elementary step *SiCl$_2$F → *SiClF + *Cl on the Si/Ti-terminated (131) facet of TiSi$_2$ (C54 structure, a < b < c) | optB88-vdW//rev-vdW-DF2 (remark: the same calculation in rev-vdW-DF2 missed its lab check) | transition-state energy relative to the adsorbed reactant 0.06 eV
reaction NiCp(NO)* → Ni(NO)* + (Cp)* on Si-terminated NiSi2(111) precovered with 15.6 Si per nm², 1.15 nm² cell | r2SCAN+rVV10//rev-vdW-DF2 (remark: the same calculation in rev-vdW-DF2 missed its lab check on clean surfaces' barriers; the surface itself rearranges; only an estimate, as no saddle converged) | transition-state energy relative to the adsorbed reactant 1.20 eV | transition-state energy referenced to the vapour-phase reactant -0.37 eV
H-transfer step from adsorbed CH$_3$NN to the Pt(111) surface, CH$_3$NN* → CH$_2$NN* + H* | rev-vdW-DF2 (remark: this method missed its lab check) | transition-state energy relative to the adsorbed reactant 1.10 eV
reaction Al(hfac)Cl2* → AlCl2* + hfac* on Al/Cu-terminated η2-CuAl(001) (axes b < c < a), hfac: hexafluoroacetylacetonate | RPBE//rev-vdW-DF2 | transition-state energy relative to the adsorbed reactant 1.17 eV | transition-state energy referenced to the vapour-phase reactant 0.07 eV
reaction Co(iPr-dad)2* → Co(CH3CH(CH3)NCHCNCH(CH3)CH3)(iPr-dad)* + H* on Si-terminated CoSi2(111) precovered with 4.0 I per nm², 1.49 nm² cell, iPr-dad: 1,4-diisopropyl-1,4-diazabutadiene | RPBE//rev-vdW-DF2 (remark: the reactant is unbound in this method, so this means little) | transition-state energy relative to the adsorbed reactant 1.73 eV
the reaction HCOOH* → HCOO* + H* on Rh(211) precovered with 5.6 Cl per nm², 1.07 nm² cell | optB88-vdW//rev-vdW-DF2 (remark: the same calculation in rev-vdW-DF2 missed its lab check on clean surfaces' barriers) | transition-state energy relative to the adsorbed reactant 0.64 eV | reverse reaction barrier with respect to separately adsorbed products 0.73 eV | ΔΔE_TS (covered − clean, each vs. gas phase) 0.63 eV
TaCl$_5$* → TaCl$_4$* + Cl* on Ta-precovered, Si-terminated TaSi$_2$(10-12) (17.7 Ta/nm²), 1.53 nm² cell | rev-vdW-DF2 (remark: this method missed its lab check on clean surfaces' barriers; the surface itself rearranges; an adsorbed state may be short-lived; it may split as it lands; the layer has a lower arrangement that the search missed) | transition-state energy relative to the adsorbed reactant 0.25 eV
the reaction SiH3Cl* → SiH2Cl* + H* on Si-terminated IrSi(011) (axes b < a < c) precovered with 7.6 Si per nm², 1.57 nm² cell | rev-vdW-DF2 (remark: this method missed its lab check on clean surfaces' barriers) | transition-state energy relative to the adsorbed reactant 0.21 eV | reverse reaction barrier with respect to separately adsorbed products 1.14 eV | transition-state energy referenced to the vapour-phase reactant -0.18 eV | ΔΔE_TS (covered − clean, each vs. gas phase) 0.22 eV
the reaction Ir(cod)(Cp)* → Ir(cyclo[CCH2CH2CHCHCH2CH2CH])(Cp)* + H* on Ir(111) precovered with 7.4 O per nm², 1.61 nm² cell, cod: 1,5-cyclooctadiene | rev-vdW-DF2 (remark: this method missed its lab check on clean surfaces' barriers; the barrier may be too high, as the path starts above the reactants' lowest state) | transition-state energy relative to the adsorbed reactant 1.44 eV | ΔΔE_TS (covered − clean, each vs. gas phase) 0.79 eV
elementary step WBr5* → WBr4* + Br* on the Si termination of tetragonal WSi2(112) at 6.4 nm⁻² Cl precoverage, 1.24 nm² of surface per periodic cell | r2SCAN+rVV10//rev-vdW-DF2 (remark: the same calculation in rev-vdW-DF2 missed its lab check on clean surfaces' barriers; the surface itself rearranges; the layer rearranges into a higher form than its reference, and a lower one may exist; the layer has a lower arrangement that the search missed; may include a further rebuilding of the surface) | transition-state energy relative to the adsorbed reactant 0.18 eV
Si(CH$_3$)$_3$* dissociating to Si(CH$_3$)$_2$* + CH$_3$* on Al/Cu-terminated θ-CuAl$_2$ (101) | optB88-vdW//rev-vdW-DF2 (remark: the same calculation in rev-vdW-DF2 missed its lab check) | transition-state energy relative to the adsorbed reactant 0.78 eV
CH$_3$CH$_2$CHC* → CH$_3$CHCHC* + H* on the Mo/Si-terminated (110) surface of tetragonal MoSi$_2$ | optB88-vdW//rev-vdW-DF2 (remark: the same calculation in rev-vdW-DF2 missed its lab check) | transition-state energy relative to the adsorbed reactant 0.73 eV
Al(C$_2$H$_5$)$_2$(dmap)* → Al(C$_2$H$_5$)$_2$* + dmap* over the Al-terminated NiAl(100) slab, dmap: 1-dimethylamino-2-propoxide | RPBE//rev-vdW-DF2 | transition-state energy relative to the adsorbed reactant 0.26 eV | transition-state energy referenced to the vapour-phase reactant -0.16 eV
carbon-depositing step CCHCCC* → CCHCC* + C* on mixed aluminum/ruthenium-terminated RuAl(110) | RPBE//rev-vdW-DF2 | transition-state energy relative to the adsorbed reactant 1.06 eV
the reaction SiClN(CH3)2* → N(CH3)2* + SiCl* on Si-terminated Mo5Si3(110) | rev-vdW-DF2 (remark: this method missed its lab check) | transition-state energy relative to the adsorbed reactant 0.91 eV
formation of SiHI$_2$* and H* from SiH$_2$I$_2$* on the Co/Si-terminated CoSi(100) slab with I preadsorbed at an areal density of 5.1 nm⁻², 1.17 nm² cell | optB88-vdW//rev-vdW-DF2 (remark: the same calculation in rev-vdW-DF2 missed its lab check on clean surfaces' barriers; it may split as it lands; the layer rearranges into a higher form than its reference, and a lower one may exist; the search may have missed a lower arrangement of the layer) | transition-state energy relative to the adsorbed reactant 0.59 eV
SiHCl$_3$* → SiHCl$_2$* + Cl* on F-precovered, Si-terminated Mo$_3$Si(110) (14.8 F/nm²), 1.35 nm² cell | optB88-vdW//rev-vdW-DF2 (remark: the same calculation in rev-vdW-DF2 missed its lab check on clean surfaces' barriers; the surface itself rearranges; the layer rearranges into a lower form than its reference; the layer has a lower arrangement that the search missed; the barrier may be too high, as the path starts above the reactants' lowest state; counts from the reactant's rearranged layer; the top may be too high, as its layer is in a higher form than the reactant's; may include a further rebuilding of the surface; a lower path may have been missed) | transition-state energy relative to the adsorbed reactant 3.70 eV
elementary step SiH$_2$I$_2$(ads) → SiHI$_2$(ads) + H(ads) on CsCl-structured RuSi(110) terminated by both Ru and Si, at PF$_3$ precoverage of 3.1 nm⁻², 0.97 nm² cell | RPBE//rev-vdW-DF2 (remark: it may split as it lands; the reactant is unbound in this method, so this means little) | transition-state energy relative to the adsorbed reactant 0.11 eV
CH$_3$OH* → CH$_2$OH* + H* step on ruthenium(10-15) carrying 1.2 preadsorbed 1,3-cyclohexadiene (chd) molecules per nm², 1.69 nm² cell, chd: 1,3-cyclohexadiene | rev-vdW-DF2 (remark: this method missed its lab check on clean surfaces' barriers) | transition-state energy relative to the adsorbed reactant 0.49 eV | reverse reaction barrier with respect to separately adsorbed products 0.79 eV
reaction Ni(CH2CHCH2)(Cp)* → Ni(cyclo[CCHCHCHCH])(CH2CHCH2)* + H* on Ni/Si-terminated NiSi(111) precovered with 1.9 (Cp) per nm², 1.54 nm² cell | rev-vdW-DF2 (remark: this method missed its lab check on clean surfaces' barriers) | transition-state energy relative to the adsorbed reactant 1.30 eV | transition-state energy referenced to the vapour-phase reactant -0.67 eV
reaction Hf(CH2)(CH3)Cp2* → Hf(CH3)Cp2* + CH2* on Hf/N-terminated HfN(100) | rev-vdW-DF2 (remark: this method missed its lab check) | transition-state energy relative to the adsorbed reactant 1.19 eV
CH$_2$C* → CHC* + H* step on Al-terminated D0₂₃-ZrAl$_3$(110) | r2SCAN+rVV10//rev-vdW-DF2 (remark: the same calculation in rev-vdW-DF2 missed its lab check) | transition-state energy relative to the adsorbed reactant 1.27 eV
reaction Ti(N(CH3)2)2Cl2* → Ti(N(CH3)2)2Cl* + Cl* on Al-terminated γ-TiAl(110) precovered with 5.8 C2H5 per nm², 1.37 nm² cell | optB88-vdW//rev-vdW-DF2 (remark: the same calculation in rev-vdW-DF2 missed its lab check on clean surfaces' barriers; the surface itself rearranges; the barrier may be too high, as the path starts above the reactants' lowest state; the program warned about an electronic state; the layer rearranges into a higher form than its reference, and a lower one may exist; may include a further rebuilding of the surface) | transition-state energy relative to the adsorbed reactant 1.26 eV
the reaction AlCl3* → AlCl2* + Cl* on Al-terminated Al3Ti(110) precovered with 8.6 Br per nm², 1.4 nm² cell | rev-vdW-DF2 (remark: this method missed its lab check on clean surfaces' barriers; the surface itself rearranges; the layer has a lower arrangement that the search missed; the layer rearranges into a higher form than its reference, and a lower one may exist; may include a further rebuilding of the surface; only an estimate, as no saddle converged) | transition-state energy relative to the adsorbed reactant 1.08 eV